Computed values

GGA-PBEsol gives tetragonal SnTi2 (space group I4/mmm, no. 139) (remark: without LO-TO splitting) a highest zone-center phonon of 264 cm-1.

r2SCAN meta-GGA gives β′-molybdenum trioxide (remark: without LO-TO splitting) a highest zone-center phonon of 1029 cm-1. In the lab, MoO3 (Pnma) shows a highest zone-centre phonon of 1000 cm⁻¹ (298 K, b_u Mo-O1 stretch, infrared spectroscopy).

r2SCAN meta-GGA predicts that Mg8Cu2AlZn (space group P422) (-1% uniaxial strain along [001]) (remark: without LO-TO splitting) has a highest zone-center phonon of 309 cm-1.

CHGNet 0.3.0 (machine-learned potential) gives trigonal AlIn3P2As2 (space group P3m1, no. 156) (-3% uniaxial strain along [1-100]) (remark: without LO-TO splitting) a highest zone-center phonon of 250 cm-1.